First-principles data

compound & case & theory & shortest S(adsorbate)-Ni(surface) bond length [Å] & largest S-H bond length change, adsorbed minus free molecule [Å] \\
\hline
H2S adsorbed on bare NiAl(110) & coverage 1.08 per nm², intact & r²SCAN+rVV10 & 2.26 & 0.012 \\